Q: What does PBEsol give for SnSiO4 (P2) (+2.4% biaxial strain in the (010) plane, other dimensions held)?
A: The mean NN distance is 1.721 angstrom, the d_min(Si–first shell) is 1.628 angstrom and the distance from silicon to the furthest atom in its first coordination sphere is 1.652 angstrom.

Q: What does r2SCAN give for tetragonal Ag2PdH4 (No. 139) (on the lattice of K2PdH4)?
A: The calculated lowest direct band-gap energy E_dir is 0.814 eV.

Q: What does PBEsol give for tetragonal ordered W0.5Mo0.5Se3 (No. 99) (remark: doubtful)?
A: The density of states within about 0.2 eV of the Fermi energy is 0.344 states/eV per atom.

Q: What does PBE+D3 give for rhombohedral ordered InGa0.5Al0.5O3 (No. 146)?
A: The harmonic average of the effective mass of holes over crystal directions is 1.717 mₑ.

Task: estimate the PET-OMat-S (machine-learned potential) result for Cs2Pb2Br3I3 (Pmmm) (remark: without LO-TO splitting).
Answer: maximum zone-center phonon frequency (no LO-TO splitting) 109 cm^-1

Task: estimate the PBE+D3(BJ) result for trigonal ordered NbS1.5Se0.5 (No. 156).
Answer: density of states within about 0.2 eV of the Fermi energy 0.866 states/eV per atom

Task: estimate the PBE0@PBE result for dolomite (CaMgC2O6).
Answer: calculated lowest direct band-gap energy E_dir 8.532 eV

Q: What does SevenNet-l3i5 (machine-learned potential) give for monoclinic BaZnOSe (No. 6)?
A: The compression modulus is 43 GPa.

Q: What does HSE06 give for BaSnTi2O6 (Pmm2)?
A: The calculated lowest direct band-gap energy E_dir is 2.338 eV.

Task: estimate the PBEsol result for ζ-Fe2N-type W2C.
Answer: density of states within about 0.4 eV of the Fermi energy 0.470 states/eV per atom

Q: What does PBEsol give for zincblende GaN (No. 216)?
A: The compression modulus is 189 GPa.
Experiment gives GaN (wurtzite, P63mc) a bulk modulus of 210 GPa (Brillouin scattering).

Q: What does SCAN give for GeSi3O8 (C2) (+2.4% biaxial strain in the (001) plane)?
A: The mean atomic volume is 14.8 Å^3/atom.